Calculated properties

α-TeO2 (space group P4_12_12), O-site F (F_{O}) / DD-RSH-CAM / distance between F and its nearest neighbor Te in the +1 charge state 1.90 Å / off-center displacement of F (charge state +1) 0.25 Å / distance between F and its nearest neighbor Te in the -1 charge state 2.03 Å / off-center displacement of F (charge state -1) 1.14 Å